PBE predicts that HfZrSn₂S₄Se₄ (No. 12) (remark: doubtful: it includes the strain energy of another functional's geometry) has an energy relative to the composition-weighted average of HfSnS₂Se₂ and ZrSnS₂Se₂ in their P2/m forms of 0.313 meV per atom.